First-principles data

InNi2Mg, (10-10)-cut slab, roughly 11 angstroms thick, using the ordered phase's crystallographic axes, outermost indium atoms replaced by thallium; HSE06; computed band gap: 0.00 eV